DFT results

HSE06 hybrid DFT run on hexagonal Ti6GeSi (P-6m2) finished: atomic volume = 16 Å³ per atom